Calculated properties

BaZrP<sub>2</sub> (space group R-3m) by vdW-DF-C09 → softest optical mode frequency at q = 0 (negative if unstable) 105.1 cm^-1